DFT results

YbHg [Pm-3m] | HSE06 hybrid DFT | density of states within about 0.4 eV of the Fermi level 0.468 states/eV per atom
F6 Fr2 Lu1 Rb1(110) [Fm-3m], 6.8 Å film | r2SCAN meta-GGA | surface energy 0.3 J/m²
Ca2 Ir2 La3(110) [C2/m], 3.7 Å film | TASK | density of states within about 0.2 eV of the Fermi level 0.744 states/eV per atom
Hf2Zr3C2N3 [Cm], neutral N vacancy (site 2 of 3), 30-atom cell | DFT (PBEsol) | density of states within about 0.4 eV of the Fermi level 0.270 states/eV per atom
Zn2In2O5 [R3m] | r2SCAN meta-GGA | volume 13 Å³ per atom
beta-CeZnPO, point defect N_O, 1 in 8 | SevenNet-0 (machine-learned potential) | substitution energy 3.0 eV
Al1 C3 Mo2 Nb2 [P63/mmc] | r2SCAN meta-GGA | lattice constant a 3.120 Å | lattice constant c 23.67 Å
F6 Mo1 Na1 Tl2 [Fm-3m], point defect Zn_Tl, 1 in 8 | optB88-vdW | net spin moment of the cell 11 μB | largest spin moment on one atom 2.164 μB
Cd2SnO4 [Pbam], Ge substituting for Sn, 1 in 4 | DFT (PBEsol) | substitution energy 0.2 eV
Au2 Cu16 Pt3 Zn3 [P1], middle pair | DFT (PBEsol) | density of states within about 0.4 eV of the Fermi level 0.349 states/eV per atom
Sb2Te3Se2 [Cm] | r²SCAN+D3(BJ) | volume 36 Å³ per atom
Ag1 O2 Pt1 [P2/m], point defect Hg_Ag (site 2 of 2), 1 in 6 | AM05 | calculated gap between filled and empty levels 0.000 eV
ordered Zr0.4Ti0.6C [R-3m], neutral point defect V_C (site 2 of 3), 40-atom cell, from the pure elements | r2SCAN meta-GGA | defect formation energy 1.2 eV
LaYNiCu [F-43m] | DFT-LDA (remark: doubtful: it includes the strain energy of another functional's geometry) | energy of formation -0.2 eV per atom
Rh4 Sb1 Sn3 Sr2 [P-4m2], neutral point defect Sb_Rh (site 2 of 3), 30-atom cell | HISS | density of states within about 0.4 eV of the Fermi level 0.377 states/eV per atom
Ca1 Ge1 Sr1 [P31m], point defect Na_Sr, 1 in 9 | r²SCAN+rVV10 | substitution energy 1.2 eV
ordered InAs0.2P0.6Sb0.2 [P1] | r2SCAN meta-GGA | calculated band gap 0.6 eV
anatase TiO2 [I41/amd], (110) surface, 4.0 Å film | r2SCAN meta-GGA | electron affinity 4.0 eV [measured: TiO2 (anatase, I41/amd): electron affinity = 4.1 eV (conduction band minimum relative to vacuum)]
Ge1 Mn2 Rh3(11-20) [P-3m1], 8.5 Å film | HSE06 hybrid DFT | density of states within about 0.2 eV of the Fermi level 0.270 states/eV per atom | spin polarisation near the Fermi level -9.25 % | largest spin moment on one atom 4.394 μB
S1 Te1 Ti1 [R-3m] | HSE06+D3(BJ) | density of states within about 0.2 eV of the Fermi level 0.230 states/eV per atom
ordered Hf0.75Ti0.25SSe [Pm], atomically thin sheet, 2 layers | HSE06+D3 | calculated smallest direct gap 1.077 eV
Hf4MoGe3 [I4/mcm], (101) surface, 9.3 Å film | HSE06 hybrid DFT | density of states within about 0.2 eV of the Fermi level 0.426 states/eV per atom
Cr8 V1(100) [I4/mmm], 8.5 Å film | r2SCAN meta-GGA (remark: doubtful: a missing or small moment may come from starting with too little spin, or none) | density of states within about 0.2 eV of the Fermi level 0.937 states/eV per atom
MgScInS4 [Imma], Bi substituting for Sc, 1 in 4 | HISS | calculated widest gap near the Fermi level 1.518 eV | calculated gap between filled and empty levels 1.518 eV